DFT results

- As₂In₅P₃ (Cm), -2.4% uniaxial strain along [010]: r²SCAN average volume per atom 26 Å3/atom